DFT results

* reactant complex of the gas-phase protolysis MgCp2 + N2H4 → Mg(NH2NH)Cp + CpH, singlet: ωB97X-D3(BJ) Mg-C internuclear distance for the bond broken in going from reactants to products 2.36 Å, Mayer bond order of the Mg–C bond broken in the reaction 1.16, H-N internuclear distance for the bond broken in going from reactants to products 1.01 Å, Mayer bond order of the H–N bond broken in the reaction 0.97, Mg–N distance (bond formed in the reaction) 2.21 Å, Mayer bond order for the magnesium–nitrogen bond established in the course of the reaction 0.37